DFT results

Compound & Symmetry & Case & Functional & Remark & Result \\
\hline
PF$_{3}$ adsorbed on Ru(0001) & - & 1.02 nm² cell & rev-vdW-DF2 & - & electron work function at a surface coverage of 1.0 nm⁻² 5.47 eV; layer-averaged Bader charge of the adsorbates at a surface density of 1.0 nm⁻² -0.08 e; electron work function at a surface coverage of 2.0 nm⁻² 5.59 eV; layer-averaged Bader charge of the adsorbates at a surface density of 2.0 nm⁻² -0.07 e; electron work function at a surface coverage of 2.9 nm⁻² 5.68 eV; layer-averaged Bader charge of the adsorbates at a surface density of 2.9 nm⁻² -0.06 e \\
reaction MoCp(CO)2(NO)* + O* → Mo(cyclo[CCHCHCHCH])(CO)2(NO)* + OH* on Mo(111) & - & - & harmonic transition-state theory on r2SCAN+rVV10//rev-vdW-DF2 & the same calculation in rev-vdW-DF2 missed its lab check on barriers; further bonds break past the saddle & base-10 logarithm of the per-site forward rate constant in s⁻¹ at 200 °C and unit coverages 0.9; base-10 logarithm of the per-site forward rate constant in s⁻¹ at 300 °C and unit coverages 3.0; base-10 logarithm of the per-site forward rate constant in s⁻¹ at 400 °C and unit coverages 4.5; base-10 logarithm of the per-site reverse rate constant in s⁻¹ at 300 °C and unit coverages 12.9 \\
amorphous 4:2:3 indium-gallium-zinc oxide & - & O atom (neighbours Ga at 1.81 Å (which has 4 O), Zn at 2.03 Å (4 O), In at 2.04 Å (6 O); 2.33 Å from the defect) at interstitial H (charge -1; as H on metal; nearest metals Zn at 1.6 Å, Zn at 2.0 Å, Ga at 2.5 Å, In at 3.2 Å and In at 3.2 Å) & r2SCAN & such values missed their lab check; a learned potential made the glass; usually not the lowest form at this charge & ¹⁷O quadrupole coupling C_Q (eQV_zz/h) -3.59 MHz; electric field gradient asymmetry parameter 0.81 \\
β-silicon nitride & P6$_{3}$/m & iron interstitial, charge +1, 3 unpaired electrons, no free-carrier scattering, 1e20 defects/cm³, averaged over directions & r2SCAN + T-matrix and Boltzmann transport & this method missed its lab check on dopants that give free carriers; the defect's scattering is probably a little low; leaves out scattering by the defect's spin or reorientation; this method makes the pure crystal's conductivity far too high & thermal conductivity (lattice part, 200 K) 225 W/m·K; thermal conductivity (lattice part, 400 K) 104 W/m·K; thermal conductivity (lattice part, 600 K) 65.9 W/m·K \\
BC* dissociation into B* and C* on the Si-terminated NiSi$_{2}$(111) surface & - & - & RPBE//rev-vdW-DF2 & not checked against measurements & ΔE$_{rxn}$ (species adsorbed separately) 1.43 eV \\
N_O defect in a-In-Ga-Zn-O with a cation ratio of In:Ga:Zn = 2:1:1 & - & at an O site originally bonded to Zn at 1.97 Å, In at 2.16 Å, In at 2.18 Å, In at 2.26 Å, Fermi level at the conduction band minimum, against ½N2 and ½O2 & HSE06 (relaxed in HSE06) & a learned potential made the glass; not checked against measurements, and a related check on crystals missed; one site in one model & E$_{f}$ (q = +1) 6.03 eV; E$_{f}$ (q = 0) 5.01 eV; E$_{f}$ (q = -1) 4.02 eV \\
pseudomorphic Pd on bare c-TaN(100) & - & - & r2SCAN+rVV10 & - & biaxial coherency strain relative to the film's own unstrained face-centered cubic (100) plane (positive in tension) 12.8 %; ε$_{∥}$ relative to bcc (100) at the same atomic volume (+ tensile, − compressive) 0.5 % \\
Mg at the Cu Σ11 (113) symmetric tilt GB with [1$\bar{1}$0] tilt axis (fcc) & - & substituting for Cu 2.2 Å from the boundary plane, one solute atom per 0.85 nm² & r2SCAN & this method missed its lab check & E$_{seg}$ relative to a substitutional site in bulk Cu (negative if bound) -0.04 eV \\
Ta(CH$_{3}$O)$_{3}$N on N-terminated ε-TaN(10$\bar{1}$1) & - & - & rev-vdW-DF2 & - & nearest-neighbour Ta_ads–N_surf distance 2.13 Å; shortest tantalum-tantalum bond from adsorbate to surface 2.73 Å; nearest-neighbour O_ads–Ta_surf distance 2.07 Å; nearest-neighbour N_ads–Ta_surf distance 2.05 Å; max. Ta-O bond length (adsorbate) 2.26 Å; max. C-O bond length (adsorbate) 1.44 Å \\
clean (110) facet of W & - & reaction HfI4 → HfI3* + I* at a full inhibitor layer of ethanol (bound by EtOH → C2H5O* + ½ H2; 6.7 per nm²), less one molecule per cell,, 1.48 nm² cell, gas at 10 Pa & transition-state theory on r2SCAN+rVV10 & not checked against measurements; a lower path may exist; from a constrained structure, not a true saddle; the inhibitors move aside, over an unknown barrier; the reference layer relaxed to a lower form; the top may be a constrained point on the way into the layer; with estimated vibrations & activation energy of the reaction from the adsorbed state, from the local Arrhenius slope at 250 °C 0.09 eV; log₁₀ of the Arrhenius prefactor for the surface reaction starting from the adsorbed state, in s⁻¹, at 250 °C 12.9; log10 k$_{fwd}$ (k$_{fwd}$ in s⁻¹, adsorbed reactant) at 250 °C 12.1; log10(k_−1/s⁻¹) for the reverse step at 250 °C 10.2; lg(r$_{f}$ / s⁻¹) per site, reverse reaction excluded, T = 250 °C 2.6 \\
β-ZrF4(-111) & - & reaction Zr(acac)2* + F* + Sn(acac)2(g) → Zr(acac)3* + SnF(acac)(g) at a top Zr atom (originally bonded to 6 F), 1.80 nm² cell & RPBE//r2SCAN+rVV10 & not checked against measurements & reaction energy of the ligand's uptake 0.48 eV \\
NH$_{2}$⁻ formation from WO(NH$_{2}$) by gas-phase DEA with loss of neutral WO & - & - & PBE0-D3(BJ)//ωB97X-D3(BJ) & not checked against measurements; a ground state's spin is unsure & 0 K thermochemical threshold energy 3.55 eV \\
bare GaN(10$\bar{1}$0) surface & - & reaction B(C2H5)3(g) → B(C2H5)2* + C2H5* (dissociative adsorption; B(C2H5)2 goes to the N atom and C2H5 to the Ga atom) at two bonded surface atoms (bare Ga and bare N), 1.32 nm² cell & r2SCAN+rVV10 & this method missed its lab check on barriers; no saddle was found; the barrier from the intact adsorbed state is unknown & barrier height with respect to the start of the path 0.00 eV \\
atomic zinc adsorbed as a layer on Ni(111) & - & 0.85 nm² cell & optB88-vdW//rev-vdW-DF2 & not checked against measurements; lies above a mixture of thinner and denser layers in rev-vdW-DF2 & average chemisorption or physisorption energy per adsorbate at 4.7 per nm², negative if bound -1.51 eV; average chemisorption or physisorption energy per adsorbate at 7.1 per nm², negative if bound -1.58 eV; average chemisorption or physisorption energy per adsorbate at 9.4 per nm², negative if bound -1.59 eV \\
polar Pca2₁ Hf$_{0.5}$Zr$_{0.5}$O$_{2}$ containing Ba on 3.12% of cation sites together with compensating O-site vacancies on 1.56% of O sites & - & (111) film at +2% biaxial strain, one quasi-random Zr16Hf15BaO63 cell & HSE06 on r2SCAN+rVV10 geometries & not checked against measurements & calculated electronic band gap (counting any defect levels) 5.4 eV \\
acid dissociation [Cu(C$_{2}$H$_{4}$NO$_{2}$)(H$_{2}$O)$_{4}$]⁺(aq) ⇌ [Cu(C$_{2}$H$_{4}$NO$_{2}$)(OH)(H$_{2}$O)$_{2}$](aq) + H$_{2}$O + H⁺(aq) & - & ligand, in any protonation state: glycinate & PBE0-D3(BJ)/SMD//B3LYP-D4 with 12 explicit outer waters & the same calculation in ωB97M-V/SMD missed its lab check; the method's mean absolute error on like measurements is 2.2 log units & acid dissociation constant (pKa) at 25 °C 4.1 \\